Y,V-codoped polar orthorhombic HfO2 (Pca2₁) with 9.38% Y and 9.38% V on the cation sites, stress-free, one quasi-random Hf26Y3V3O64 cell | r²SCAN+rVV10 | mean Bader charge of Y 2.25 e | mean Bader charge of Hf 2.73 e | mean Bader charge of V 2.37 e | mean Bader charge of O -1.32 e